Relaxed structures from a DFT study of interstitial H at the As core of the 30° Shockley partial in AlAs (F-43m)

They can include metastable forms and reference structures, such as a clean host or a free molecule. Learned potentials proposed many of the starting structures, and made any amorphous part.

The defect in the dipole's cell (Al288As288H, charge +1), relaxed in r2SCAN:
577
Lattice="21.4726 -19.6914 0.9582 20.3661 19.6914 -0.876 0 0 16.0645" pbc="T T T"
As 12.512 9.425 -0.377
Al 14.856 10.236 -0.254
Al 28.769 10.232 -0.314
As 17.221 6.143 -0.205
As 24.187 6.131 -0.176
Al 26.5 6.944 -0.232
Al 19.55 6.955 -0.172
As 19.516 9.411 -0.186
As 26.465 9.402 -0.235
Al 21.838 10.224 -0.182
As 14.877 12.696 -0.228
Al 17.212 13.512 -0.153
Al 24.149 13.497 -0.178
Al 17.306 3.69 -0.139
Al 24.262 3.675 -0.119
As 21.836 12.683 -0.146
As 17.276 15.97 -0.064
As 24.171 15.959 -0.101
Al 15.251 0.406 0.049
Al 22.073 0.399 0.03
Al 19.607 16.805 -0.042
As 13.001 -0.469 0.127
Al 26.908 -2.859 0.223
Al 13.02 -2.943 0.282
As 29.34 -6.945 0.382
As 31.692 -3.596 0.37
Al 10.743 -6.315 0.467
Al 31.67 -6.078 0.473
As 10.778 -3.898 0.473
As 8.4 -7.015 0.593
Al 6.101 -2.904 0.71
H 10.979 2.869 0.652
Al 34.047 -2.818 0.827
As 6.155 -0.423 0.847
Al 3.908 0.443 0.954
As 41.28 -0.423 1.063
Al 38.978 0.41 1.128
As 34.212 -0.375 1.225
As 4.225 2.889 1.202
Al 6.564 3.715 1.279
As 6.633 6.163 1.365
Al 34.544 3.748 1.476
As 34.584 6.198 1.512
As 32.237 3.02 1.634
Al 8.964 6.954 1.567
Al 11.347 10.272 1.611
As 13.715 6.152 1.71
Al 29.955 7.005 1.657
As 29.938 9.452 1.676
As 9.599 -0.614 1.764
Al 13.925 3.714 1.827
Al 27.726 3.681 1.828
As 20.71 6.134 1.844
As 27.663 6.142 1.769
Al 23.03 6.948 1.832
Al 16.057 6.969 1.791
As 16.027 9.423 1.767
As 22.994 9.405 1.822
Al 18.358 10.234 1.821
Al 25.309 10.216 1.781
As 25.299 12.674 1.814
As 30.08 -0.429 1.919
As 18.465 2.861 1.896
As 25.422 2.858 1.894
Al 20.786 3.678 1.905
As 18.367 12.692 1.856
Al 20.69 13.51 1.872
Al 23.058 16.802 1.935
As 23.257 -0.421 2.04
Al 25.564 0.402 2.004
As 11.666 2.705 2.037
As 20.741 15.97 1.958
As 16.314 -0.42 2.109
Al 11.843 0.242 2.135
Al 18.62 0.408 2.059
As 18.757 -16.818 2.208
Al 21.068 -15.985 2.168
As 21.139 -13.526 2.245
As 21.081 -3.691 2.183
Al 16.443 -2.881 2.216
Al 23.398 -2.875 2.184
Al 16.525 -12.692 2.307
Al 23.457 -12.702 2.252
As 16.53 -10.237 2.333
As 23.487 -10.243 2.28
Al 18.842 -9.422 2.286
Al 25.811 -9.424 2.323
As 18.822 -6.965 2.27
As 25.809 -6.966 2.295
Al 21.138 -6.148 2.251
As 14.143 -3.713 2.314
As 28.097 -3.686 2.271
Al 30.421 -2.829 2.306
Al 32.213 0.668 2.302
Al 14.183 -6.176 2.353
Al 28.137 -6.141 2.366
Al 9.564 -3.026 2.402
As 30.492 -10.268 2.466
Al 11.894 -9.456 2.465
As 11.88 -7.006 2.498
As 32.84 -6.944 2.513
Al 7.24 -6.211 2.612
Al 35.185 -6.156 2.728
As 7.254 -3.756 2.668
Al 7.498 0.408 2.742
As 35.24 -3.697 2.815
Al 37.594 -2.885 2.91
As 2.843 -0.423 2.971
Al 0.548 0.419 3.03
As 37.819 -0.431 3.113
Al 35.516 0.373 3.214
As 7.809 2.827 3.248
As 35.664 2.855 3.444
Al 33.431 6.993 3.54
As 10.18 6.091 3.585
As 12.514 9.42 3.641
Al 10.129 3.625 3.708
Al 31.144 3.822 3.675
As 31.101 6.256 3.662
Al 12.519 6.95 3.702
Al 28.779 10.241 3.699
As 28.888 2.858 3.824
As 17.219 6.137 3.815
As 24.193 6.135 3.838
Al 19.548 6.954 3.846
Al 26.505 6.956 3.781
As 19.519 9.411 3.83
As 26.471 9.414 3.779
Al 14.852 10.24 3.765
Al 21.841 10.228 3.835
As 14.869 12.702 3.791
Al 24.165 13.507 3.838
As 14.998 2.85 3.883
As 21.952 2.858 3.922
Al 17.323 3.682 3.905
Al 24.261 3.678 3.895
As 21.848 12.689 3.869
Al 17.204 13.513 3.867
As 24.218 15.974 3.912
As 26.689 -0.42 4.047
Al 22.1 0.403 4.037
Al 28.994 0.381 3.964
As 17.258 15.971 3.961
Al 19.588 16.803 3.978
As 19.8 -0.42 4.059
Al 15.118 0.393 4.097
As 22.218 -16.811 4.169
Al 17.597 -15.995 4.23
Al 24.541 -15.978 4.179
As 17.611 -3.699 4.22
As 24.575 -3.695 4.214
Al 19.918 -2.876 4.183
Al 26.897 -2.866 4.247
As 17.666 -13.53 4.3
As 24.619 -13.519 4.263
Al 19.978 -12.705 4.261
Al 26.944 -12.695 4.332
As 19.998 -10.244 4.291
As 26.991 -10.235 4.343
Al 22.316 -9.424 4.285
As 15.355 -6.979 4.346
As 22.304 -6.966 4.267
Al 17.663 -6.157 4.281
Al 24.628 -6.151 4.29
Al 12.975 -2.933 4.331
As 12.796 -0.483 4.264
As 13.068 -10.255 4.442
Al 15.374 -9.434 4.353
As 29.344 -6.941 4.397
As 31.707 -3.587 4.381
Al 29.325 -9.413 4.451
Al 10.688 -6.159 4.491
Al 31.675 -6.073 4.487
As 10.648 -3.664 4.505
As 8.393 -6.996 4.608
Al 6.173 -2.903 4.722
Al 34.085 -2.849 4.829
As 6.436 -0.434 4.816
Al 4.091 0.413 4.94
Al 32.283 0.667 4.89
As 41.213 -0.424 5.091
Al 38.916 0.413 5.163
As 4.263 2.871 5.207
As 34.423 -0.443 5.259
Al 6.601 3.686 5.266
As 6.659 6.147 5.37
Al 34.567 3.753 5.476
As 34.592 6.202 5.53
Al 8.995 6.952 5.563
Al 11.346 10.276 5.624
As 11.41 2.783 5.731
As 32.279 2.998 5.654
As 13.699 6.125 5.732
Al 29.949 7.013 5.686
As 29.935 9.458 5.696
Al 13.757 3.666 5.831
Al 27.716 3.685 5.817
As 27.658 6.146 5.782
Al 23.032 6.947 5.847
Al 16.04 6.951 5.808
As 16.021 9.41 5.781
As 22.993 9.403 5.838
Al 18.353 10.227 5.835
Al 25.308 10.212 5.799
As 25.294 12.668 5.835
As 18.486 2.86 5.925
As 25.414 2.859 5.908
Al 20.8 3.679 5.927
As 20.714 6.134 5.86
As 18.367 12.686 5.868
Al 20.691 13.509 5.884
Al 23.062 16.807 5.935
As 30.278 -0.363 5.961
Al 18.64 0.405 6.048
Al 25.531 0.403 6.036
As 20.745 15.969 5.963
As 16.344 -0.428 6.075
As 23.233 -0.424 6.069
As 18.742 -16.817 6.224
Al 21.057 -15.984 6.185
As 21.077 -3.692 6.206
Al 16.449 -2.887 6.22
Al 23.394 -2.876 6.204
As 21.134 -13.524 6.261
Al 16.53 -12.689 6.323
Al 23.452 -12.694 6.269
As 23.488 -10.236 6.296
Al 18.843 -9.421 6.305
Al 25.814 -9.416 6.341
As 18.821 -6.964 6.293
As 25.818 -6.956 6.311
Al 21.136 -6.149 6.27
As 14.156 -3.737 6.312
As 28.123 -3.664 6.283
Al 30.452 -2.792 6.318
Al 11.654 0.374 6.301
As 16.531 -10.233 6.355
Al 11.893 -9.461 6.449
As 11.883 -7.013 6.446
Al 14.191 -6.191 6.361
Al 28.148 -6.126 6.38
As 30.496 -10.268 6.478
As 32.837 -6.941 6.529
Al 7.235 -6.223 6.641
Al 9.537 -3.021 6.637
As 7.232 -3.774 6.722
Al 35.181 -6.153 6.755
As 35.227 -3.694 6.857
Al 37.578 -2.877 6.937
As 2.869 -0.416 6.914
Al 0.568 0.42 6.997
Al 7.367 0.44 6.957
As 37.768 -0.42 7.172
As 9.536 -0.612 7.263
Al 35.466 0.434 7.303
As 7.78 2.862 7.289
As 35.662 2.892 7.472
Al 10.159 3.618 7.644
As 10.172 6.094 7.602
Al 33.425 7.001 7.555
Al 31.122 3.759 7.666
As 31.111 6.21 7.668
Al 12.507 6.954 7.71
As 12.513 9.424 7.655
Al 28.769 10.231 7.718
As 28.855 2.884 7.83
As 17.22 6.143 7.829
Al 26.501 6.944 7.801
As 19.515 9.41 7.846
As 26.465 9.401 7.797
Al 14.853 10.235 7.779
As 14.878 12.695 7.804
Al 29.03 0.435 7.914
As 14.974 2.858 7.858
As 21.955 2.855 7.947
Al 17.297 3.69 7.902
Al 24.265 3.675 7.916
As 24.188 6.132 7.857
Al 19.548 6.954 7.861
Al 21.837 10.223 7.85
As 21.835 12.682 7.886
Al 17.211 13.512 7.879
Al 24.148 13.496 7.854
As 24.169 15.956 7.93
As 26.728 -0.41 8.033
As 17.275 15.97 7.968
Al 19.606 16.805 7.989
As 19.766 -0.418 8.089
Al 15.245 0.414 8.083
Al 22.076 0.399 8.066
As 22.225 -16.811 8.174
Al 24.551 -15.98 8.176
As 17.596 -3.693 8.243
As 24.584 -3.688 8.227
Al 19.906 -2.874 8.203
As 13 -0.466 8.178
Al 17.603 -15.988 8.252
As 17.668 -13.526 8.318
As 24.624 -13.521 8.267
Al 19.979 -12.702 8.279
Al 26.955 -12.709 8.331
As 20.002 -10.242 8.307
Al 22.319 -9.421 8.302
As 22.31 -6.963 8.282
Al 17.653 -6.153 8.301
Al 24.632 -6.145 8.303
Al 13.017 -2.934 8.325
Al 26.908 -2.858 8.254
As 26.993 -10.244 8.355
Al 15.364 -9.432 8.373
As 15.342 -6.975 8.372
As 29.34 -6.946 8.412
As 31.692 -3.595 8.401
As 13.048 -10.234 8.459
Al 29.324 -9.418 8.462
Al 10.744 -6.315 8.499
Al 31.67 -6.077 8.504
As 10.779 -3.901 8.507
As 8.401 -7.016 8.625
Al 6.099 -2.905 8.74
Al 34.047 -2.818 8.859
As 6.145 -0.429 8.874
Al 3.905 0.444 8.983
As 41.278 -0.423 9.092
Al 38.977 0.41 9.159
As 4.228 2.889 9.229
As 34.212 -0.375 9.257
Al 6.581 3.695 9.283
As 6.647 6.154 9.394
Al 34.544 3.748 9.508
As 34.584 6.197 9.544
Al 8.988 6.949 9.571
Al 11.344 10.276 9.637
As 11.447 2.815 9.685
As 32.237 3.02 9.666
As 13.707 6.143 9.738
Al 29.955 7.005 9.689
As 29.938 9.452 9.709
As 9.595 -0.618 9.793
Al 13.768 3.687 9.822
As 27.664 6.142 9.802
Al 16.043 6.96 9.822
As 16.023 9.417 9.799
Al 25.309 10.215 9.814
As 25.298 12.673 9.846
As 18.461 2.861 9.931
As 25.424 2.858 9.928
Al 20.782 3.678 9.939
Al 27.728 3.681 9.861
As 20.709 6.133 9.876
Al 23.029 6.947 9.865
As 22.993 9.404 9.854
Al 18.354 10.231 9.852
As 18.365 12.69 9.888
Al 20.688 13.508 9.904
As 30.081 -0.429 9.951
Al 25.566 0.402 10.038
As 20.738 15.969 9.99
Al 23.055 16.8 9.964
As 16.308 -0.416 10.145
As 23.259 -0.422 10.074
Al 11.783 0.398 10.097
Al 18.614 0.408 10.093
As 18.754 -16.818 10.237
Al 21.064 -15.985 10.194
As 21.083 -3.692 10.217
Al 23.4 -2.875 10.217
As 21.138 -13.525 10.275
Al 16.525 -12.694 10.34
Al 23.456 -12.701 10.279
As 23.486 -10.242 10.311
Al 18.843 -9.423 10.319
Al 25.81 -9.422 10.35
As 18.824 -6.966 10.304
As 25.809 -6.964 10.325
Al 21.139 -6.149 10.284
As 28.097 -3.684 10.302
Al 16.441 -2.875 10.25
Al 30.422 -2.828 10.338
Al 32.214 0.668 10.335
As 16.532 -10.239 10.367
Al 14.181 -6.172 10.389
Al 28.136 -6.138 10.394
As 14.142 -3.709 10.351
Al 9.562 -3.022 10.431
As 30.493 -10.268 10.494
Al 11.894 -9.456 10.498
As 11.88 -7.006 10.531
As 32.84 -6.941 10.544
Al 7.239 -6.212 10.644
As 7.253 -3.759 10.697
Al 35.185 -6.155 10.76
As 35.241 -3.696 10.847
Al 7.494 0.411 10.756
Al 37.594 -2.885 10.942
As 2.837 -0.425 10.998
As 37.82 -0.431 11.145
Al 0.544 0.419 11.06
Al 35.517 0.373 11.246
As 7.802 2.827 11.277
As 35.664 2.855 11.476
Al 10.164 3.605 11.585
As 10.175 6.087 11.612
Al 33.431 6.993 11.573
Al 31.145 3.822 11.708
As 31.102 6.256 11.694
Al 12.509 6.954 11.714
As 12.512 9.424 11.669
Al 28.779 10.242 11.731
As 17.214 6.134 11.844
Al 26.505 6.956 11.814
As 26.471 9.414 11.812
Al 14.851 10.24 11.794
As 14.869 12.702 11.823
As 14.942 2.857 11.872
As 28.89 2.858 11.858
Al 17.282 3.678 11.919
Al 24.261 3.678 11.927
As 24.193 6.135 11.87
Al 19.544 6.951 11.877
As 19.516 9.409 11.862
Al 21.839 10.226 11.866
As 21.846 12.687 11.901
Al 17.204 13.513 11.898
Al 24.162 13.505 11.87
As 24.214 15.972 11.944
Al 28.995 0.381 11.997
As 21.952 2.857 11.954
As 17.258 15.971 11.993
Al 19.588 16.803 12.01
As 19.798 -0.42 12.092
As 26.691 -0.421 12.08
Al 15.088 0.408 12.119
Al 22.098 0.403 12.07
As 22.207 -16.811 12.195
Al 24.526 -15.975 12.191
As 24.576 -3.695 12.247
Al 19.918 -2.876 12.216
As 12.747 -0.427 12.235
Al 17.598 -15.996 12.262
As 17.667 -13.531 12.332
As 24.616 -13.517 12.289
Al 19.978 -12.706 12.292
Al 26.942 -12.691 12.342
As 19.999 -10.245 12.323
Al 22.317 -9.424 12.317
As 22.306 -6.966 12.3
Al 17.663 -6.156 12.313
Al 24.629 -6.15 12.321
As 17.611 -3.698 12.251
Al 12.958 -2.889 12.342
Al 26.898 -2.866 12.279
As 26.989 -10.231 12.37
Al 15.375 -9.434 12.386
As 15.356 -6.979 12.378
As 29.342 -6.934 12.425
As 31.707 -3.585 12.413
As 13.069 -10.255 12.475
Al 29.32 -9.403 12.468
Al 10.689 -6.155 12.523
Al 31.675 -6.071 12.517
As 10.645 -3.659 12.535
As 8.394 -6.994 12.64
Al 6.168 -2.909 12.748
As 6.426 -0.439 12.831
Al 34.086 -2.848 12.861
Al 32.284 0.667 12.923
Al 4.081 0.409 12.966
As 41.214 -0.424 13.124
Al 38.916 0.412 13.197
As 4.224 2.869 13.226
Al 6.542 3.698 13.237
As 34.424 -0.443 13.291
As 6.644 6.156 13.392
Al 34.568 3.753 13.509
Al 8.971 6.989 13.549
As 34.593 6.201 13.563
As 11.404 2.773 13.691
As 32.281 2.998 13.687
As 13.7 6.132 13.749
Al 29.949 7.014 13.719
As 29.935 9.459 13.728
Al 11.349 10.279 13.651
Al 13.754 3.68 13.844
Al 27.717 3.685 13.849
As 27.659 6.146 13.815
Al 16.045 6.954 13.836
As 16.02 9.412 13.812
Al 25.308 10.212 13.831
As 18.47 2.86 13.938
As 25.414 2.859 13.939
As 20.711 6.133 13.89
Al 23.031 6.946 13.879
As 22.993 9.403 13.87
Al 18.353 10.228 13.867
As 18.367 12.687 13.9
As 25.293 12.668 13.867
Al 20.691 13.509 13.916
As 30.279 -0.363 13.994
Al 20.789 3.677 13.952
As 20.745 15.97 13.996
Al 23.063 16.806 13.967
As 16.329 -0.424 14.093
As 23.233 -0.424 14.101
Al 18.63 0.406 14.075
Al 25.531 0.402 14.068
Al 21.056 -15.984 14.216
As 21.078 -3.693 14.238
Al 16.444 -2.882 14.247
Al 23.394 -2.877 14.236
As 18.742 -16.817 14.257
As 21.134 -13.524 14.293
Al 23.451 -12.694 14.297
As 23.488 -10.236 14.328
Al 18.844 -9.422 14.337
As 18.822 -6.964 14.325
As 25.818 -6.955 14.343
Al 21.137 -6.15 14.303
As 14.146 -3.721 14.321
As 28.123 -3.664 14.316
Al 11.642 0.365 14.313
Al 16.531 -12.689 14.356
As 16.532 -10.234 14.387
Al 25.813 -9.415 14.369
Al 14.187 -6.18 14.385
Al 28.148 -6.126 14.412
Al 30.452 -2.792 14.351
As 30.489 -10.243 14.501
Al 11.893 -9.46 14.481
As 11.883 -7.01 14.477
As 32.838 -6.939 14.561
Al 7.234 -6.222 14.672
Al 9.535 -3.023 14.666
Al 35.181 -6.152 14.786
As 7.229 -3.771 14.752
As 35.228 -3.694 14.889
As 2.871 -0.416 14.949
Al 37.579 -2.877 14.97
Al 0.569 0.419 15.032
Al 7.357 0.406 14.966
As 37.769 -0.42 15.205
Al 9.899 3.805 15.242
As 9.537 -0.609 15.298
Al 35.467 0.434 15.336
As 7.662 2.856 15.291
As 35.664 2.892 15.505
As 10.156 6.173 15.623
Al 33.425 7.001 15.587
Al 31.122 3.759 15.698
As 31.111 6.21 15.7
Al 12.536 6.957 15.73
Al 29.03 0.434 15.946
As 14.977 2.852 15.871
As 28.855 2.884 15.863
As 21.949 2.855 15.972
As 19.762 -0.417 16.115
As 26.728 -0.411 16.066
As 22.222 -16.812 16.209
Al 24.544 -15.978 16.211
Al 19.904 -2.873 16.233
Al 17.605 -15.989 16.286
As 24.619 -13.521 16.3
Al 19.98 -12.703 16.312
As 20.003 -10.243 16.34
Al 22.32 -9.422 16.335
As 22.311 -6.964 16.315
Al 17.652 -6.153 16.33
Al 24.633 -6.146 16.337
As 17.592 -3.692 16.269
As 24.584 -3.689 16.26
As 17.669 -13.526 16.351
Al 26.945 -12.703 16.357
As 26.99 -10.241 16.387
Al 15.363 -9.429 16.402
As 15.34 -6.971 16.396
As 13.048 -10.233 16.491
Al 29.32 -9.416 16.496
